{"formula": "Pt (platinum)", "case": "(001) surface slab, t ≈ 10 Å, outermost Pt atoms replaced with Cu", "xc": "PBE", "remark": "doubtful", "density of states N(E) averaged over approximately EF ± 0.2 eV [states/eV per atom]": 1.244}
{"formula": "TiGe₂ (titanium digermanide)", "case": "(010) surface slab, t ≈ 11 Å, outermost Ge atoms replaced with Si", "xc": "PBE", "density of states N(E) averaged over approximately EF ± 0.2 eV [states/eV per atom]": 0.535}
{"formula": "CoCu", "sg": "P2/m", "case": "(001) surface, 6.1 Å film", "xc": "PBEsol", "density of states N(E) averaged over approximately EF ± 0.2 eV [states/eV per atom]": 1.005, "electron spin polarization in an energy window around EF [%]": -65.86, "largest atomic spin magnetic moment [μ_B]": 1.717}
{"formula": "CoNiGeSi3", "sg": "R3m", "case": "(11-20) surface, 5.8 Å film", "xc": "LDA", "density of states N(E) averaged over approximately EF ± 0.2 eV [states/eV per atom]": 0.650}